the gas-phase dissociative ionization e⁻ + ZrClBr → ZrBr⁺ + Cl + 2 e⁻ was studied in B2GP-PLYP-D3(BJ)//ωB97X-D3(BJ) (remark: not checked against measurements), where its 0 K thermochemical limit for the reaction equals 11.84 eV.
the gas-phase ion-pair formation e⁻ + Ni(C2Me2)(CO)2 → Ni(C2Me2)(CO)⁻ + CO⁺ + e⁻ (C2Me2: 2-butyne) was studied in PBE0-D3(BJ)//ωB97X-D3(BJ) (remark: not checked against measurements; the double hybrid and the other functionals disagree), where its 0 K thermochemical limit for the reaction equals 15.12 eV.
Within r2SCAN-D4//ωB97X-D3(BJ), the gas-phase ion-pair formation e⁻ + YO → Y⁺ + O⁻ + e⁻ (remark: not checked against measurements; a ground state's spin is unsure) is found to have a 0 K thermochemical limit for the reaction of 12.04 eV.
the gas-phase ion-pair formation e⁻ + SnMe(NH2)3 → Sn(NH2)3⁺ + CH3⁻ + e⁻ was studied in r2SCAN-D4//ωB97X-D3(BJ) (remark: not checked against measurements; a structure keeps a stray imaginary mode), where its 0 K thermochemical limit for the reaction equals 9.33 eV.
the dissociative attachment of a free electron to SiHCl<sub>2</sub> (gas phase, products SiHCl⁻ and Cl) was studied in CCSD(T)//ωB97X-D3(BJ) (remark: not checked against measurements), where its 0 K thermochemical limit for the reaction equals 2.15 eV.
the gas-phase ion-pair formation e⁻ + TaCl4Br → TaCl4⁺ + Br⁻ + e⁻ was studied in PBE0-D3(BJ)//ωB97X-D3(BJ) (remark: not checked against measurements), where its 0 K thermochemical limit for the reaction equals 6.84 eV.
the gas-phase ion-pair formation e⁻ + SiMeBr2 → SiMeBr⁺ + Br⁻ + e⁻ was studied in CCSD(T)//ωB97X-D3(BJ) (remark: not checked against measurements), where its 0 K thermochemical limit for the reaction equals 7.84 eV.
Within PBE0-D3(BJ)//ωB97X-D3(BJ), the reaction AsH<sub>2</sub>(NH<sub>2</sub>)(g) + e⁻ → AsH(NH<sub>2</sub>)(g) + H⁻(g) (remark: not checked against measurements) is found to have a 0 K thermochemical limit for the reaction of 2.20 eV.
Within PBE0-D3(BJ)//ωB97X-D3(BJ), the gas-phase dissociative ionization e⁻ + GaH2(SiMe3) → GaH2⁺ + SiMe3 + 2 e⁻ (remark: not checked against measurements) is found to have a 0 K thermochemical limit for the reaction of 9.90 eV.
Within r2SCAN-D4//ωB97X-D3(BJ), the gas-phase dissociative ionization e⁻ + SnH3(NEt2) → SnH2(NEt2)⁺ + H + 2 e⁻ (remark: not checked against measurements) is found to have a 0 K thermochemical limit for the reaction of 9.38 eV.
the gas-phase ion-pair formation e⁻ + SiMe2(iPr) → SiMe2⁻ + iPr⁺ + e⁻ was studied in CCSD(T)//ωB97X-D3(BJ) (remark: not checked against measurements), where its 0 K thermochemical limit for the reaction equals 9.33 eV.
the gas-phase dissociative electron attachment e⁻ + WHF3 → WF3 + H⁻ was studied in r2SCAN-D4//ωB97X-D3(BJ) (remark: not checked against measurements; a ground state's spin is unsure), where its 0 K thermochemical limit for the reaction equals 2.18 eV.
Within ωB97M-V//ωB97X-D3(BJ), the reaction BH<sub>3</sub>(CO)(g) + e⁻ → BH<sub>2</sub>(CO)(g) + H⁻(g) (remark: not checked against measurements) is found to have a 0 K thermochemical limit for the reaction of 2.54 eV.
Within CCSD(T)//ωB97X-D3(BJ), the gas-phase electron-impact dissociative ionization RuO(OH) + e⁻ → OH⁺ + RuO + 2e⁻ (remark: not checked against measurements; some of this molecule's thresholds have a large triples correction; a ground state's spin is unsure) is found to have a 0 K thermochemical limit for the reaction of 16.89 eV.
Within ωB97M-V//ωB97X-D3(BJ), the gas-phase dissociative ionization e⁻ + InMe2Et → InMe2 + C2H5⁺ + 2 e⁻ (remark: not checked against measurements) is found to have a 0 K thermochemical limit for the reaction of 10.48 eV.
the gas-phase dissociative ionization e⁻ + TaCl5(NCMe) → TaCl4(NCMe) + Cl⁺ + 2 e⁻ (NCMe: acetonitrile) was studied in r2SCAN-D4//ωB97X-D3(BJ) (remark: not checked against measurements), where its 0 K thermochemical limit for the reaction equals 16.75 eV.
the gas-phase dissociative ionization e⁻ + Rh(EtCp) → Rh⁺ + EtCp + 2 e⁻ was studied in ωB97M-V//ωB97X-D3(BJ) (remark: not checked against measurements; an atom's spin-orbit lowering may be too small), where its 0 K thermochemical limit for the reaction equals 10.33 eV.
the gas-phase ion-pair formation e⁻ + GeMeBr2 → GeMeBr⁺ + Br⁻ + e⁻ was studied in ωB97M-V//ωB97X-D3(BJ) (remark: not checked against measurements), where its 0 K thermochemical limit for the reaction equals 7.37 eV.
Within r2SCAN-D4//ωB97X-D3(BJ), the gas-phase dissociative electron attachment e⁻ + GeH3(iPr) → GeH3⁻ + iPr (remark: not checked against measurements) is found to have a 0 K thermochemical limit for the reaction of 1.14 eV.
the gas-phase dissociative ionization e⁻ + P(vinyl)3 → P(vinyl)2 + C2H3⁺ + 2 e⁻ was studied in CCSD(T)//ωB97X-D3(BJ) (remark: not checked against measurements), where its 0 K thermochemical limit for the reaction equals 11.79 eV.
the gas-phase dissociative ionization e⁻ + GeH3 → GeH2⁺ (as loosely held pieces) + H + 2 e⁻ was studied in CCSD(T)//ωB97X-D3(BJ) (remark: not checked against measurements), where its 0 K thermochemical limit for the reaction equals 11.33 eV.
Within B2GP-PLYP-D3(BJ)//ωB97X-D3(BJ), the gas-phase dissociative ionization e⁻ + RhCp(C4H6) → RhCp + 1,3-C4H6⁺ + 2 e⁻ (ligand: butadiene) (remark: not checked against measurements) is found to have a 0 K thermochemical limit for the reaction of 12.56 eV.
the gas-phase dissociative ionization e⁻ + Zn(OH)(dmap) → Zn(OH) + dmap⁺ (rearranged) + 2 e⁻ (dmap: 1-dimethylamino-2-propoxo) was studied in PBE0-D3(BJ)//ωB97X-D3(BJ) (remark: not checked against measurements), where its 0 K thermochemical limit for the reaction equals 8.95 eV.
Within r2SCAN-D4//ωB97X-D3(BJ), the gas-phase electron-impact dissociative ionization Fe(CO)<sub>3</sub>(N<sub>2</sub>) + e⁻ → N<sub>2</sub>⁺ + Fe(CO)<sub>3</sub> + 2e⁻ (remark: not checked against measurements) is found to have a 0 K thermochemical limit for the reaction of 16.43 eV.
the gas-phase dissociative ionization e⁻ + SiMe2(NEt2) → SiMe2⁺ + NEt2 + 2 e⁻ was studied in r2SCAN-D4//ωB97X-D3(BJ) (remark: not checked against measurements), where its 0 K thermochemical limit for the reaction equals 10.41 eV.
Within r2SCAN-D4//ωB97X-D3(BJ), the gas-phase dissociative ionization e⁻ + RuCpMe → RuMe⁺ + Cp + 2 e⁻ (remark: not checked against measurements; a ground state's spin is unsure) is found to have a 0 K thermochemical limit for the reaction of 11.25 eV.
Within CCSD(T)//ωB97X-D3(BJ), the gas-phase dissociative electron attachment e⁻ + SiMe2(vinyl) → SiMe2⁻ + C2H3 (remark: not checked against measurements) is found to have a 0 K thermochemical limit for the reaction of 2.63 eV.
the gas-phase ion-pair formation e⁻ + Ir(Me-amd)(CO) → Ir(CO)⁺ + Me-amd⁻ + e⁻ (Me-amd: N,N'-dimethylacetamidinato) was studied in ωB97M-V//ωB97X-D3(BJ) (remark: not checked against measurements; far from the other functionals), where its 0 K thermochemical limit for the reaction equals 10.17 eV.
the gas-phase electron-impact dissociative ionization MnBr(CO)<sub>5</sub> + e⁻ → CO⁺ + MnBr(CO)<sub>4</sub> + 2e⁻ was studied in PBE0-D3(BJ)//ωB97X-D3(BJ) (remark: not checked against measurements), where its 0 K thermochemical limit for the reaction equals 15.25 eV.
Within PBE0-D3(BJ)//ωB97X-D3(BJ), ion-pair production in the gas phase (e + SiH(OH)<sub>2</sub> → Si(OH)<sub>2</sub>⁺ + H⁻ + e) (remark: not checked against measurements) is found to have a 0 K thermochemical limit for the reaction of 10.15 eV.
Within PBE0-D3(BJ)//ωB97X-D3(BJ), gas-phase IrCl(PF3)⁺ production via e⁻ + IrCl(PF3)2 → IrCl(PF3)⁺ + PF3 + 2e⁻ (remark: not checked against measurements) is found to have a 0 K thermochemical limit for the reaction of 11.41 eV.
Within B2GP-PLYP-D3(BJ)//ωB97X-D3(BJ), the gas-phase dissociative ionization e⁻ + SiH2F2 → SiH2F + F⁺ + 2 e⁻ (remark: not checked against measurements) is found to have a 0 K thermochemical limit for the reaction of 24.13 eV.